Calculated properties

At the r²SCAN level, a Ga atom (bonded to 4 O; 3.91 Å from the defect) at an O vacancy holding one H (charge -1; as H on metal; the missing O was bonded to 2 In, 1 Ga and 1 Zn; nearest metals Zn at 1.8 Å, Ga at 1.9 Å, In at 2.0 Å, In at 2.6 Å and In at 3.8 Å) in amorphous InGaZnO4 of low density (5.24 g/cm³) (remark: such values missed their lab check; a learned potential made the glass; it may ionize in a larger cell; metals trap two of the electrons, and in HSE06 such forms are almost never as stable as charge +1) shows a quadrupole coupling C_Q of ⁷¹Ga of -11.6 MHz and a field-gradient asymmetry η of 0.70.